DFT results

Formula	System	Method	Remark	Transition level above valence band of 4H-SiC (+2/+1) [eV]	Transition level above valence band of 4H-SiC (0/-1) [eV]	Transition level above valence band of 4H-SiC (-1/-2) [eV]
a Si dangling bond (backed by three C) with N in place of the Si near the interface of nitrided SiO2 on the polar faces of 4H-SiC	0.7 Å into the 4H-SiC from interface 1, the Si face, (0001), of 4H-SiC against nitrided SiO2	DFT-HSE06	one site in one model; one charge is only metastable; this method missed its lab check	-0.27	3.17	3.33